formula  space group  theory  result
LiAgAt₂  P3m1, No. 156  r2SCAN shifted to the HSE06 gap with spin–orbit coupling  refractive index at long wavelengths 2.19; electronic permittivity 4.81; refractive index at 589 nm 2.36; birefringence at long wavelengths 0.014; birefringence at 589 nm 0.007; onset of direct absorption at 1 per μm 1.65 eV
Ca₂PtIrO₆  C2/m, No. 12  r2SCAN shifted to the HSE06 gap  refractive index at long wavelengths 2.54; electronic permittivity 6.46; refractive index at 589 nm 2.96; birefringence at long wavelengths 0.512; birefringence at 589 nm 1.139; onset of direct absorption at 1 per μm 1.70 eV
YAuOTe  P4/nmm, No. 129  r2SCAN shifted to the HSE06 gap  refractive index at long wavelengths 3.10; electronic permittivity 9.61; refractive index at 589 nm 3.20; birefringence at long wavelengths 0.120; birefringence at 589 nm 0.766; onset of direct absorption at 1 per μm 1.54 eV
Pb₂NpCl₈  C2/m, No. 12  r2SCAN+rVV10 shifted to the HSE06 gap  refractive index at long wavelengths 1.94; electronic permittivity 3.77; refractive index at 589 nm 2.00; birefringence at long wavelengths 0.093; birefringence at 589 nm 0.106; Abbe number 23
PbAl₂Ti₂O₈  P3̄, No. 147  r2SCAN shifted to the HSE06 gap  refractive index at long wavelengths 1.84; electronic permittivity 3.38; refractive index at 589 nm 1.88; birefringence at long wavelengths 0.041; birefringence at 589 nm 0.046; Abbe number 32
NiGaBO₄  Cmcm, No. 63  r2SCAN+U shifted to the HSE06 gap  refractive index at long wavelengths 1.87; electronic permittivity 3.50; refractive index at 589 nm 1.90; birefringence at long wavelengths 0.038; birefringence at 589 nm 0.035; Abbe number 49
C₉H₄N₃OSTl  P2₁/c, No. 14  r2SCAN+rVV10 shifted to the HSE06 gap  refractive index at long wavelengths 2.00; electronic permittivity 3.99; refractive index at 589 nm 2.10; birefringence at long wavelengths 0.462; birefringence at 589 nm 0.598; Abbe number 11
RbHgI  P4/nmm, No. 129  r2SCAN+rVV10 shifted to the HSE06 gap  refractive index at long wavelengths 2.14; electronic permittivity 4.60; refractive index at 589 nm 2.33; birefringence at long wavelengths 0.063; birefringence at 589 nm 0.129; onset of direct absorption at 1 per μm 2.86 eV
Li4Ni3Fe(PO4)4  Pm  r2SCAN+U shifted to the HSE06 gap  refractive index at long wavelengths 1.73; electronic permittivity 2.98; refractive index at 589 nm 1.75; birefringence at long wavelengths 0.020; birefringence at 589 nm 0.020; Abbe number 52
lithium indium phosphate  P2₁/c, No. 14  r2SCAN shifted to the HSE06 gap  refractive index at long wavelengths 1.63; electronic permittivity 2.66; refractive index at 589 nm 1.64; birefringence at long wavelengths 0.012; birefringence at 589 nm 0.012; Abbe number 68
potassium uranate  I4/mmm, No. 139  r2SCAN shifted to the HSE06 gap  refractive index at long wavelengths 1.83; electronic permittivity 3.36; refractive index at 589 nm 1.87; birefringence at long wavelengths 0.020; birefringence at 589 nm 0.004; Abbe number 28
Sm₂Ta₂O₇Cl₂  C2/m, No. 12  r2SCAN shifted to the HSE06 gap  refractive index at long wavelengths 2.07; electronic permittivity 4.29; refractive index at 589 nm 2.11; birefringence at long wavelengths 0.026; birefringence at 589 nm 0.033; Abbe number 36
RaThAs₂  R3̄m, No. 166  r2SCAN+rVV10 shifted to the HSE06 gap  refractive index at long wavelengths 3.40; electronic permittivity 11.6; refractive index at 589 nm 3.36; birefringence at long wavelengths 0.121; birefringence at 589 nm 0.273; onset of direct absorption at 1 per μm 0.97 eV
Ba₂Sr₃CaS₆  C2/m, No. 12  r2SCAN+rVV10 shifted to the HSE06 gap  refractive index at long wavelengths 2.10; electronic permittivity 4.40; refractive index at 589 nm 2.18; birefringence at long wavelengths 0.001; birefringence at 589 nm 0.002; Abbe number 17
KLi₂VS₄  Ama2, No. 40  r2SCAN+rVV10 shifted to the HSE06 gap  refractive index at long wavelengths 2.17; electronic permittivity 4.72; refractive index at 589 nm 2.37; birefringence at long wavelengths 0.030; birefringence at 589 nm 0.076; onset of direct absorption at 1 per μm 2.64 eV
Ca₂BiAlO₆  P2₁/c, No. 14  r2SCAN shifted to the HSE06 gap  refractive index at long wavelengths 2.05; electronic permittivity 4.19; refractive index at 589 nm 2.13; birefringence at long wavelengths 0.012; birefringence at 589 nm 0.012; Abbe number 16